Simulation summary

- Mg2Zr3O8 (space group P6_3mc, no. 186), neutral magnesium on the zirconium site (Mg_Zr), 26-atom cell: DFT (PBE) net spin moment of the cell 1.999 μB, largest spin moment on one atom 0.499 μB
- Bi7AsSe4 (space group P3m1, no. 156), neutral selenium-site vacancy (V_Se) (site 1 of 4), 36-atom cell, from the pure elements: r2SCAN meta-GGA (remark: doubtful: it includes the strain energy of another functional's geometry) formation energy 0.34 eV
- Sb2Se3, selenium-site iodine (I_Se) (site 1 of 3) in a sheet, 8.33% I: HSE06 hybrid DFT theoretical gap between filled and empty levels 0.793 eV, net spin moment of the cell 1 μB, largest spin moment on one atom 0.332 μB
- BaCdSbF (100) surface (space group P4/nmm, no. 129), 4.6 Å film: HSE06@PBE electron affinity 2.81 eV